Computed values

F5 H1 Pu1 [C2/c] by r2SCAN+rVV10 -> absolute local spin moment on Pu including SOC 3.25 μB